Simulation summary

We ran r²SCAN on Al8GaInAs4P6 [#6] and found that its mean bond length between the P site and its 4 nearest neighbours is 2.411 Å.
When GaIn7As4P4 [#6] is calculated with r²SCAN, the mean bond length between the P site and its 4 nearest neighbours is 2.549 Å.